DFT results

| crystal | symmetry | functional | remark | heat of formation [eV per atom] | measured |
|---|---|---|---|---|---|
| In3Ag5O4 | C2/m | r²SCAN | doubtful: it relaxed to a cell whose proportions differ from the given one's by over 8% | -0.39 | - |
| Be6CdCaS8 | P-42m | MACE-MPA-0 (machine-learned potential) | - | -0.94 | - |
| CaSrSn2O6 | P4/mmm | revTPSS | doubtful: it includes the strain energy of another functional's geometry | -2.19 | - |
| cesium lead bromide (CsPbBr3) | Pnma | PET-OMAD-S+D3(BJ) (machine-learned potential) | - | -1.54 | - |
| BeSO4 | F-43m | LDA | doubtful: it includes the strain energy of another functional's geometry | -2.09 | BeSO4 (α, I-4): formation enthalpy -288.05 kcal/mol (298 K) |
| AlBNSb | P-6m2 | PBE+D3(BJ) | - | 0.33 | - |
| Ni3Ga | Pm-3m | LDA | - | -0.34 | - |
| Zr2SiGe | Pmmm | PBE | - | -0.59 | - |